Task: estimate the r²SCAN result for PbC4O4 (space group I4_1/amd).
Answer: energy separation ΔE to the next valence band 0.00 eV

Task: estimate the r²SCAN+rVV10 result for K2HfCl6 (space group P2_1/c).
Answer: energy separation ΔE to the next valence band 0.00 eV

Q: What does r²SCAN give for Na3OBr antiperovskite?
A: The energy separation ΔE to the next valence band is 0.00 eV.

Task: estimate the r²SCAN+rVV10 result for CaMg2Sb2 (space group P-3m1).
Answer: energy separation ΔE to the next valence band 0.09 eV

Q: What does r²SCAN give for BaLaSi4N7 (space group P63mc)?
A: The energy separation ΔE to the next valence band is 0.20 eV.

Task: estimate the r²SCAN result for BiScO3 (space group Pcca).
Answer: energy separation ΔE to the next valence band 0.00 eV

Task: estimate the r²SCAN result for wolframite-type ScNbO4.
Answer: energy separation ΔE to the next valence band 0.00 eV

Q: What does r²SCAN+rVV10 give for Cs2CdZrS4 (space group Fddd)?
A: The energy separation ΔE to the next valence band is 0.00 eV.

Task: estimate the r²SCAN result for Rb2Zr(AsO4)2 (space group P-3).
Answer: energy separation ΔE to the next valence band 0.00 eV

Q: What does r²SCAN+rVV10 give for Cs2TlCa2Cl7 (space group I4/mmm)?
A: The energy separation ΔE to the next valence band is 0.00 eV.

Q: What does r²SCAN give for BiAuOTe (space group P4/nmm)?
A: The energy separation ΔE to the next valence band is 0.03 eV.

Task: estimate the r²SCAN+rVV10 result for RaPb2Se3 (space group Immm).
Answer: energy separation ΔE to the next valence band 0.40 eV

Task: estimate the r²SCAN+rVV10 result for C28H26Cl6N4Pt (space group P-1).
Answer: energy separation ΔE to the next valence band 0.07 eV

Q: What does r²SCAN give for Sr2YBiO6 (space group Fm-3m)?
A: The energy separation ΔE to the next valence band is 0.00 eV.

Task: estimate the r²SCAN result for berlinite (AlPO4) (space group P3121).
Answer: energy separation ΔE to the next valence band 0.00 eV

Task: estimate the r²SCAN result for Na3PdRh3S8 (space group R-3m).
Answer: energy separation ΔE to the next valence band 0.07 eV

Q: What does r²SCAN+rVV10 give for BaSe3 (space group Pc)?
A: The energy separation ΔE to the next valence band is 0.34 eV.

Q: What does r²SCAN+rVV10 give for Rb2CeBr4F2 (space group C2/m)?
A: The energy separation ΔE to the next valence band is 0.23 eV.

Task: estimate the r²SCAN result for Tl2Ag2PtO6 (space group C2/m).
Answer: energy separation ΔE to the next valence band 0.08 eV

Q: What does r²SCAN+rVV10 give for C2H7ClN4S (space group P2_1/c)?
A: The energy separation ΔE to the next valence band is 0.00 eV.

Q: What does r²SCAN give for Rb2CeTe3O12 (space group R-3m)?
A: The energy separation ΔE to the next valence band is 0.00 eV.

Q: What does r²SCAN+rVV10 give for C9H8N3O5SV (space group P21/m)?
A: The energy separation ΔE to the next valence band is 0.10 eV.

Q: What does r²SCAN+rVV10 give for C8H6BrN3O2 (space group P-1)?
A: The energy separation ΔE to the next valence band is 0.17 eV.

Task: estimate the r²SCAN+rVV10 result for Na5TaS4Br2 (space group Amm2).
Answer: energy separation ΔE to the next valence band 0.18 eV

Task: estimate the r²SCAN+rVV10 result for RbNbBr6 (space group F-43m).
Answer: energy separation ΔE to the next valence band 0.00 eV

Task: estimate the r²SCAN+rVV10 result for SnS (space group P4/nmm).
Answer: energy separation ΔE to the next valence band 1.47 eV

Q: What does r²SCAN+rVV10 give for C10H12S4 (space group P-1)?
A: The energy separation ΔE to the next valence band is 1.03 eV.

Q: What does r²SCAN+rVV10 give for CaY2Se4 (space group Cmcm)?
A: The energy separation ΔE to the next valence band is 0.15 eV.

Q: What does r²SCAN give for Zn2SnGeP4 (space group I-4)?
A: The energy separation ΔE to the next valence band is 0.00 eV.

Task: estimate the r²SCAN+rVV10 result for C19H18O2 (space group Cc).
Answer: energy separation ΔE to the next valence band 0.02 eV

Q: What does r²SCAN give for La3SbO3 (space group C2/m)?
A: The energy separation ΔE to the next valence band is 0.00 eV.

Q: What does r²SCAN+rVV10 give for CaLa2S4 (space group Pnma)?
A: The energy separation ΔE to the next valence band is 0.00 eV.